DFT results

Ga-for-Si substitution in layer 2 of a-Ti$_{0.50}$(Si,Ge)0.50/Si$_{0.5}$Ge$_{0.5}$ interface sample 13 (site 1, NN: 1 Ge + 3 Si) by HSE06 + spin-orbit coupling → E$_{seg}$ (bulk → site) -0.23 eV, change in electron barrier height (ΔΦ$_B$,n) 0.190 eV
a (10-11) grain boundary in Ru with O for its roomy atom by LDA (CP2K, on a learned potential's structure) → specific resistance 1.040 fΩ m²
O$_2$ on the molybdenum (110) surface at an oxygen coverage of 3/8 monolayer (oxygen placed away from the pair) by HSE06 (VASP, layers: 4) → activation energy for O$_2$ dissociation 0.14 eV, O$_2$ adsorption energy (dissociative) -6.90 eV, work function prior to adsorption of O$_2$ 5.00 eV
a (10-12) grain boundary in Ru with its roomy atom taken out by r²SCAN (our DFT code, on a learned potential's structure, coarse mesh) → energy of segregation per defect -0.42 eV
oxygen on a monolayer of Pt on Cu on Pd(111) at +0.8% strain by the mean of r²SCAN and BEEF-vdW → adsorption energy ΔE_O at θ = 1/4 ML -0.95 eV, O adsorption energy (θ = 1/4 → 1/2 ML) -0.29 eV, surface–subsurface layer swap energy with adsorbed O -0.16 eV/atom
formation of H$_3$Si–Ga(CH$_3$)–SiH$_3$ from Ga(CH$_3$) and H$_3$Si–SiH$_3$ by insertion by MP2 (Psi4) → ΔE$_{ST}$ of the inserting species 218.31 kJ/mol
O/Cu(1 ML)/Rh/Cu(111) system subjected to +2.7% strain by the mean of r²SCAN and BEEF-vdW → adsorption energy ΔE_O at θ = 1/4 ML -1.87 eV, O adsorption energy (θ = 1/4 → 1/2 ML) -0.45 eV, surface–subsurface layer swap energy with adsorbed O -0.091 eV/atom
O-covered Al(111) prepared by dosing 1000 L of O$_2$ at 250 K by the mean of r²SCAN and BEEF-vdW (remark: a bulk oxide is more stable) → differential adsorption energy of atomic oxygen at the coverage reached -4.86 eV, average adsorption energy per O atom -4.87 eV
Sb substituting for Si in plane 3 (site 1, 4 Si neighbors) at the a-Ti$_{0.50}$Si$_{0.50}$/Si interface, sample 14 by HSE06 + spin-orbit coupling (remark: the film changed) → E$_{seg}$ (bulk → site) -0.76 eV, change in electron barrier height (ΔΦ$_B$,n) 0.068 eV
O/Ag(1 ML)/Au/Ag(111) system subjected to -4% strain by the mean of r²SCAN and BEEF-vdW → adsorption energy ΔE_O at θ = 1/4 ML -0.29 eV, work function at 1/4 ML relative to the clean surface 1.57 eV, surface–subsurface layer swap energy with adsorbed O 0.15 eV/atom
O/Pd(1 ML)/Rh/Pd(111) system subjected to +4% strain by the mean of r²SCAN and BEEF-vdW → adsorption energy ΔE_O at θ = 1/4 ML -1.31 eV, O–surface stretching frequency at 1/4 ML 384 cm-1, surface–subsurface layer swap energy with adsorbed O -0.23 eV/atom
As in a void of the film (site 3, with 4 Ti and 4 Si as neighbours) at a contact of amorphous Ti0.50Si0.50 on Si, sample 17 by r²SCAN (VASP, relaxed, k points: 4) → E$_{seg}$ (bulk → site) -0.31 eV, change in electron barrier height (ΔΦ$_B$,n) 0.035 eV, excess volume introduced by the dopant 15.3 Å³